Calculated properties

Q: What does transition-state theory on r²SCAN+rVV10 give for the reaction N-H* + MoCl5 → N-MoCl4* + HCl at a full inhibitor layer of methanesulfonic acid (bound by MeSO3H + NH2* → CH3SO3* + NH3; 3.4 per nm²) on amorphous Si<sub>3</sub>N<sub>4</sub> with surface densities of 4.3 NH<sub>2</sub> and 4.3 NH per nm² (in-plane cell area 1.16 nm², pressure of the gas 10 Pa) (remark: not checked against measurements; an unconfirmed saddle; its edge-sharing tetrahedra may be unusually reactive; one patch of a glass that a learned potential made; the slab has a lower form; with estimated vibrations)?
A: The Arrhenius activation energy of the reaction from the adsorbed state (400 °C) is 2.12 eV, the log10 of the prefactor of the reaction from the adsorbed state in s⁻¹ (400 °C) is 13.2, the log10 of the rate constant of the reaction from the adsorbed state in s⁻¹ (400 °C) is -2.7, the log10 of the reverse rate constant in s⁻¹ (400 °C) is -0.5 and the log10 of the reaction probability per collision (400 °C) is -16.0.

Q: What does transition-state theory on optB88-vdW//r²SCAN+rVV10 give for the reaction [C2H5S]* + HfCl4 → Cl* + [C2H5S]HfCl3 at a full inhibitor layer of ethanethiol (bound by EtSH + OH* → C2H5S* + H2O; 3.3 per nm²), less one molecule per cell, on amorphous HfO<sub>2</sub> with 6.7×10¹⁴ OH/cm² (in-plane cell area 1.19 nm², pressure of the gas 10 Pa) (remark: not checked against measurements; from a constrained structure, not a true saddle; one patch of a glass that a learned potential made; the true top may be higher; with estimated vibrations)?
A: The Arrhenius activation energy of the reaction from the adsorbed state (250 °C) is 1.06 eV, the log10 of the rate constant of the reaction from the adsorbed state in s⁻¹ (250 °C) is 2.9 and the log10 of the reaction probability per collision (250 °C) is -0.2.

Q: What does transition-state theory on r²SCAN+rVV10 give for the reaction HfCl4 → HfCl3* + Cl* at a full inhibitor layer of 3-hexyne (bound by hexyne → C6H9* + ½ H2; 3.2 per nm²), less one molecule per cell, on clean (0001) facet of Ru (in-plane cell area 1.57 nm², pressure of the gas 10 Pa) (remark: not checked against measurements; from a constrained structure, not a true saddle; the top may be a constrained point on the way into the layer; with estimated vibrations)?
A: The Arrhenius activation energy of the reaction from the adsorbed state (250 °C) is 0.09 eV, the log10 of the prefactor of the reaction from the adsorbed state in s⁻¹ (250 °C) is 13.0, the log10 of the rate constant of the reaction from the adsorbed state in s⁻¹ (250 °C) is 12.1, the log10 of the reverse rate constant in s⁻¹ (250 °C) is 2.6 and the log10 of the forward rate per site in s⁻¹, ignoring the reverse reaction (250 °C) is 2.8.

Q: What does transition-state theory on rev-vdW-DF2//r²SCAN+rVV10 give for the reaction O-H* + HfCl4 → O-HfCl3* + HCl at a full inhibitor layer of butylphosphonic acid (bound by BuPO3H2 + OH* → PC4H10O3* + H2O; 5.6 per nm²), less one molecule per cell, on Cu<sub>2</sub>O(100) surface bearing 5.6 bridging OH groups per nm², representing the native oxide of copper (in-plane cell area 1.43 nm², pressure of the gas 10 Pa) (remark: not checked against measurements; from a constrained structure, not a true saddle; the reference layer relaxed to a lower form; the true top may be higher; with estimated vibrations)?
A: The Arrhenius activation energy of the reaction from the adsorbed state (250 °C) is 1.51 eV, the log10 of the rate constant of the reaction from the adsorbed state in s⁻¹ (250 °C) is -2.0 and the log10 of the reaction probability per collision (250 °C) is -15.4.

Task: estimate the transition-state theory on optB88-vdW//r²SCAN+rVV10 result for the reaction Si-H* + HfCp(NMe2)3 → Si-Hf(C5H5)(NMe2)2* + HNMe2 (HfCp(NMe2)3 = (cyclopentadienyl)tris(dimethylamido)hafnium) on H-terminated Si(100)-(2×1), one H per surface dimer atom (in-plane cell area 1.18 nm², pressure of the gas 10 Pa) (remark: r2SCAN+rVV10 missed its lab check on sticking probabilities).
Answer: Arrhenius activation energy of the reaction from the adsorbed state (250 °C) 0.66 eV, log10 of the rate constant of the reaction from the adsorbed state in s⁻¹ (250 °C) 6.5, log10 of the reverse rate constant in s⁻¹ (250 °C) 12.5 and log10 of the reaction probability per collision (250 °C) -5.1

Task: estimate the transition-state theory on r²SCAN+rVV10 result for the reaction Ru(EtCp)2 → C14H17Ru* + H* (by C-H scission; Ru(EtCp)2 = bis(ethylcyclopentadienyl)ruthenium) at a full inhibitor layer of hexafluoroacetylacetone (enol) (bound by Hhfac → C5HO2F6* + ½ H2; 2.7 per nm²), less one molecule per cell, on clean (111) facet of Cu (in-plane cell area 1.48 nm², pressure of the gas 10 Pa) (remark: not checked against measurements; an unconfirmed saddle; the inhibitors move aside, over an unknown barrier; with estimated vibrations).
Answer: Arrhenius activation energy of the reaction from the adsorbed state (250 °C) 1.49 eV, log10 of the prefactor of the reaction from the adsorbed state in s⁻¹ (250 °C) 13.9, log10 of the rate constant of the reaction from the adsorbed state in s⁻¹ (250 °C) -0.5, log10 of the reverse rate constant in s⁻¹ (250 °C) 1.9 and log10 of the reaction probability per collision (250 °C) -6.0

Q: What does transition-state theory on rev-vdW-DF2//r²SCAN+rVV10 give for the reaction OH* + phenol → OPh* + H2O on amorphous SiO<sub>2</sub> with 4.1×10¹⁴ OH/cm² (in-plane cell area 1.45 nm², pressure of the gas 10 Pa) (remark: this method missed its lab check on sticking probabilities; one patch of a glass that a learned potential made; the adsorbed and transition states count from slightly different forms of the surface; the slab has a lower form)?
A: The Arrhenius activation energy of the reaction from the adsorbed state (250 °C) is 1.34 eV and the log10 of the rate constant of the reaction from the adsorbed state in s⁻¹ (250 °C) is 0.3.

Task: estimate the transition-state theory on r²SCAN+rVV10 result for the reaction O-H* + MoO2Cl2 → O-MoO2Cl* + HCl at a full inhibitor layer of dichlorodimethylsilane (bound by SiMe2Cl2 + H* → SiC2H6Cl* + HCl; 3.6 per nm²), less one molecule per cell, on amorphous Al<sub>2</sub>O<sub>3</sub> with 7.2×10¹⁴ OH/cm² (in-plane cell area 1.11 nm², pressure of the gas 10 Pa) (remark: not checked against measurements; one patch of a glass that a learned potential made; the slab has a lower form; with estimated vibrations).
Answer: Arrhenius activation energy of the reaction from the adsorbed state (400 °C) 1.23 eV, log10 of the prefactor of the reaction from the adsorbed state in s⁻¹ (400 °C) 11.4, log10 of the rate constant of the reaction from the adsorbed state in s⁻¹ (400 °C) 2.2, log10 of the reverse rate constant in s⁻¹ (400 °C) 10.7 and log10 of the reaction probability per collision (400 °C) -10.4